Computed values

We ran rev-vdW-DF2//r2SCAN+rVV10 on ethyl mercaptan (C2H5SH) on a bare (100)-oriented NiO substrate (intact molecule, surface coverage 0.73 nm^-2) (remark: not checked against measurements; no Hubbard U) and found that its E$_{slab}$+ads − E$_{slab}$ − E$_{ads}$,free is -0.97 eV. When the band of the rock of CH3 bonded to N (the highest in wavenumber of 3 such; 3 modes per cell) at the reacting site before the step O-Mo(NMe2)3* → O-MoH(NMe2)2* + MeN=CH2 (earlier: Mo(NMe2)4 binds at O-H and loses NMe2 as HNMe2) on Q³ α-cristobalite SiO$_2$(101) surface (4.9 SiOH nm⁻²) (cell area 1.6 nm²) is calculated with r2SCAN+rVV10 (remark: such values missed their lab check in r2SCAN+rVV10), the intensity-weighted average harmonic wavenumber is 1256 cm-1. When wurtzite GaN with 4.17% Mg and 4.17% Sn on the cation sublattice (0 GPa, one Ga$_{44}$Mg$_2$Sn$_2$N$_{48}$ quasirandom supercell, spatially uniform +P to −P switching through P6_3/mmc) is calculated with PBEsol (remark: the same calculation in r2SCAN+rVV10 missed its lab check; real films switch at far lower fields), the intrinsic coercive field from the maximum slope of the switching path, forward is 37.4 MV/cm and the intrinsic switching field from the maximum slope of the energy path, backward is 37.0 MV/cm. We ran LAK on r2SCAN geometries on a Ga atom (bonded to 4 O; 2.84 Å from the defect) at an O vacancy holding two H (charge 0; as two H on metals; the missing O was bonded to 1 In, 1 Ga and 1 Zn; nearest metals Ga at 1.8 Å, Zn at 1.9 Å, In at 2.2 Å, Ga at 3.2 Å and Ga at 3.5 Å) in amorphous In-Ga-Zn oxide (In:Ga:Zn = 3:2:1) (remark: such values missed their lab check; a learned potential made the glass) and found that its ⁷¹Ga NMR quadrupolar coupling parameter C_Q is 20.4 MHz. When I atom transfer from adsorbed AlHI$_2$ to the Al-terminated NiAl(100) surface, leaving AlHI* is calculated with harmonic transition-state theory on r2SCAN+rVV10//rev-vdW-DF2 (remark: the same calculation in rev-vdW-DF2 missed its lab check on barriers; the saddle has no imaginary mode on a rigid slab; an earlier saddle may be higher), the log10 of the rate constant of the forward reaction in s⁻¹ at 200 °C is 12.5, the log10 of the rate constant of the forward reaction in s⁻¹ at 300 °C is 12.5, the log10 of the rate constant of the forward reaction in s⁻¹ at 400 °C is 12.5, the log10 k$_b$ (s⁻¹ per site, unit coverages) at 300 °C is 8.4 and the log₁₀ of the surface reaction probability per collision from the gas phase at 300 °C is 0.0. We ran PBEsol ΔSCF on HSE06 geometries on a Zn atom (bonded to 3 O at 1.92 to 2.06 Å, 1 Zn at 2.44 Å and 1 In at 2.95 Å; 1.5 Å from the defect's centre; 5.4 Å into the amorphous In3GaZn2O8 from the interface) at an O vacancy (charge 0; 5.2 Å into the amorphous In3GaZn2O8 from the interface) in a stack of a-Al$_2$O$_3$/a-In$_3$GaZn$_2$O$_8$ stack (remark: atoms' shifts narrowly missed their lab check; one small model of the interface) and found that its Zn 2p CLS vs. mean BE inside defect-free a-In$_3$GaZn$_2$O$_8$ is 0.23 eV, its initial-state term of the Zn 2p XPS chemical shift, measured from the mean peak position within the amorphous In$_3$GaZn$_2$O$_8$ layer of the model without the defect is 0.90 eV and its final-state contribution to the Zn 2p core-level shift relative to the mean line inside defect-free amorphous In$_3$GaZn$_2$O$_8$ is -0.67 eV. When an O atom (in CHO2; bonded to C, and to Zn of the surface; one of 2 alike) of the adsorbed product of the step OH* + HCOOH → O2CH* + H2O on hydroxyl-terminated wurtzite ZnO(0001) with bridging OH at a surface density of 5.6 nm⁻² (adsorbed at an areal density of 0.92/nm²) is calculated with r2SCAN ΔSCF on r2SCAN+rVV10 geometries (remark: the slab has an unscreened polarization field; the product may have lower forms), the final-state relaxation term in BE(O 1s) − BE(substrate O 1s) is 1.29 eV. When planar-constrained hexagonal h-AlN with 8.33% of the cations replaced by Zn and 8.33% by Ge (zero stress, one Al$_{40}$Zn$_4$Ge$_4$N$_{48}$ special quasirandom structure (SQS)) is calculated with HSE06 on r2SCAN+rVV10 geometries (remark: not checked against measurements), the VBM relative to wurtzite, aligned at the anions is 0.61 eV and the CBM relative to wurtzite CBM (aligned at the anions) is 0.13 eV.